A Ga atom (with a share of the trapped electrons; neighbours O at 1.86, 1.87 and 2.00 Å; nearest metal In at 2.77 Å; 1.63 Å from the defect) at an O vacancy (charge 0; the missing O was bonded to 1 In and 1 Ga; nearest metals In at 1.6 Å, Ga at 1.6 Å, In at 3.2 Å, Zn at 3.6 Å and Ga at 3.8 Å) in a-InGaZnO4 at a low density of 4.75 g/cm³ was studied in r²SCAN ΔSCF (remark: not checked against measurements; a learned potential made the glass), where its Ga 2p binding energy relative to the average for gallium in the defect-free film equals -0.09 eV.